DFT results

r2SCAN+D3(BJ) predicts that rhombohedral Li<sub>2</sub>OsCl<sub>6</sub> (R-3, no. 148) has a lattice constant a of 6.162 Å and a lattice constant c of 17.10 Å.
DFT-PBEsol gives MnRuP4 (P2/m) a formation energy of -0.6 eV/atom.
r2SCAN+rVV10 predicts that a cobalt atom occupying a platinum lattice site (Co<sub>Pt</sub>) in rhombohedral PtN<sub>2</sub>O<sub>2</sub> (R-3m, no. 166) (substituted fraction x = 1/7) has a substitution energy of -0.2 eV.
DFT-HSE06 predicts that the (100) surface of Ba3GeO (Pnma) (15.1 Å film) (remark: doubtful: it includes the strain energy of another functional's geometry) has a surface energy of 0.4 J/m2.
DFT-HSE06 predicts that the tetragonal Hf<sub>4</sub>GeSi(101) surface (P4/mcc, no. 124) (10.2 Å thick film) has a work function of 3.4 eV.
DFT-PBEsol predicts that the hexagonal Pd<sub>6</sub>Sn<sub>2</sub>Si(10-10) surface (P-62m, no. 189) (18.0 Å thick film) has a work function of 4.6 eV.
PET-OMAD-S (machine-learned potential) predicts that a neutral vacancy on the silver sublattice (V<sub>Ag</sub>) in trigonal Au<sub>7</sub>Ag<sub>2</sub> (P-31m, no. 162) (Au-rich limit, 27-atom supercell) has a formation energy of 0.6 eV.
DFT-r2SCAN predicts that a lithium atom occupying a copper lattice site (Li<sub>Cu</sub>) (next to 4 Al and 4 Cu) in beta1-Cu<sub>3</sub>Al (8.33% Li-doped) (remark: doubtful) has a density of states within about 0.4 eV of the Fermi level of 0.285 states/eV per atom.
DFT-r2SCAN gives the (100) surface of Pb4S3Se (Pmmn) (4.2 Å film) an electron affinity of 3.0 eV.
DFT-PBEsol gives Ta substituting for Y (next to 4 P) in Y4AsP2 (P21/m) (1 in 16) a density of states within about 0.4 eV of the Fermi level of 0.620 states/eV per atom.
r2SCAN+SOC gives monoclinic Hf<sub>3</sub>Ti<sub>2</sub>C<sub>5</sub> (C2/m, no. 12) a density of states within about 0.4 eV of the Fermi level of 0.132 states/eV per atom.
r2SCAN+SOC gives a neutral vacancy on the zinc sublattice (V<sub>Zn</sub>) (next to 2 La, 1 Rh and 9 Zn) in triclinic LaRhZn<sub>11</sub> (P-1, no. 2) (26-atom simulation cell) a density of states within about 0.4 eV of the Fermi level of 0.383 states/eV per atom.
DFT-r2SCAN predicts that a neutral vacancy on the oxygen sublattice (V<sub>O</sub>) (site 6 of 6) in triclinic RbMnO<sub>2</sub> (P-1, no. 2) (24-atom simulation cell, with respect to the elemental phases) (remark: not the ground state; doubtful: the run may have ended in a false, metastable or unconverged electronic or spin state) has a formation energy of 4.4 eV.
mBEEF gives cubic V<sub>12</sub>Ir<sub>3</sub>Rh (Fm-3, no. 202) (remark: doubtful: it includes the strain energy of another functional's geometry) an energy of mixing from V3Ir and V3Rh in the Pm-3n structure of -0.105 meV/atom.
DFT-PBEsol predicts that the tetragonal CaY<sub>8</sub>(110) surface (I4/mmm, no. 139) (7.5 Å thick film) has a work function of 2.9 eV.
DFT-HSE06 gives orthorhombic PtAl<sub>3</sub> (Pnma, no. 62) (remark: doubtful) a density of states within about 0.4 eV of the Fermi level of 0.200 states/eV per atom.
DFT-r2SCAN predicts that Te substituting for S (next to 1 Ag, 2 In and 1 Sn) in AgIn3Sn2S8 (R3m) (1 in 16) has a substitution energy of 0.8 eV.
PET-OMat-S (machine-learned potential) gives a lutetium atom occupying a scandium lattice site (Lu<sub>Sc</sub>) in trigonal Sc<sub>3</sub>RuGa<sub>3</sub>Ge<sub>2</sub> (P31m, no. 157) (substituted fraction x = 1/9) a substitution energy of 0.0 eV.
DFT-PBEsol gives TiTa4Mn5 (P4/mmm) an elastic constant C33 of 457.3 GPa, an elastic constant C44 of 71.50 GPa, a Poisson's ratio (Hill average) of 0.318, a longitudinal speed of sound in a polycrystal of 5.450 km/s, a transverse speed of sound in a polycrystal of 2.814 km/s and an elastic Debye temperature of 392.6 K.
DFT-HSE06 gives hexagonal La<sub>3</sub>RhAg<sub>2</sub>In<sub>3</sub> (P-62m, no. 189) a density of states within about 0.2 eV of the Fermi level of 0.803 states/eV per atom.
DFT-HSE06 gives tetragonal LaYBi (P4/nmm, no. 129) a density of states within about 0.2 eV of the Fermi level of 0.648 states/eV per atom.
r2SCAN+SOC gives a phosphorus atom occupying a silicon lattice site (P<sub>Si</sub>) in monoclinic La<sub>4</sub>SiAs<sub>2</sub>Se (P2/m, no. 10) (12.5% P-doped) (remark: doubtful: the average over energy may be far from the value at the Fermi level itself, and can even change the other way) a density of states within about 0.4 eV of the Fermi level of 0.225 states/eV per atom.
DFT-r2SCAN gives orthorhombic Ti<sub>17</sub>MoSi<sub>6</sub>C<sub>6</sub> (Amm2, no. 38) a density of states within about 0.4 eV of the Fermi level of 0.541 states/eV per atom.
SOGGA predicts that a (10-11)-oriented film of MgAg<sub>3</sub>Ga<sub>3</sub> (approximately 13 Å thick, indexed in the unit cell of the ordered structure) has a work function of 4.3 eV.
DFT-r2SCAN gives P substituting for Te (next to 2 Pt and 1 Sn) in SnPtS2Te2 (Imm2) (1 in 8) a lattice constant a of 7.444 Å, a lattice constant b of 7.995 Å, a lattice constant c of 10.56 Å, a mean distance from the doped site to its 3 nearest neighbours of 2.445 Å and a change in volume per atom of -1.891 %.
HSE12 gives tetragonal Ag<sub>3</sub>GaTe<sub>4</sub> (I-42m, no. 121) a density of states within about 0.4 eV of the Fermi level of 0.508 states/eV per atom.
DFT-PBEsol predicts that the orthorhombic Co<sub>4</sub>Ni<sub>3</sub>(110) surface (Immm, no. 71) (8.0 Å thick film) has a mean distance to the nearest neighbour of 2.387 Å, a distance between the film's outermost nuclei of 5.953 Å and a shortest distance between two atoms of 2.360 Å.
r2SCAN+D3(BJ) predicts that a 2D sheet of tetragonal Sr<sub>2</sub>ZnO<sub>2</sub>I<sub>2</sub> (I4/mmm, no. 139) (3 monolayers) has an electron affinity of 3.3 eV.
r2SCAN+D3(BJ) gives a neutral vacancy on the selenium sublattice (V<sub>Se</sub>) (site 1 of 4) in monoclinic RbTi<sub>5</sub>Se<sub>8</sub> (C2/m, no. 12) (28-atom simulation cell, with respect to the elemental phases) (remark: doubtful: it includes the strain energy of another functional's geometry) a formation energy of 4.0 eV.
DFT-HSE06 gives SrCaCo4B4 (F222) (remark: doubtful: it includes the strain energy of another functional's geometry) a formation energy of 0.0 eV/atom.
r2SCAN+SOC gives rhombohedral Ba<sub>2</sub>Pd<sub>6</sub>GaAs (R-3m, no. 166) a density of states within about 0.2 eV of the Fermi level of 0.300 states/eV per atom.
PET-MAD-S 1.6 (machine-learned potential) gives the (100) surface of Sn3Ge4 (C2/m) (14.1 Å film, hydrogen-capped) a surface energy relative to the bulk and H2 molecules of 0.505 J/m².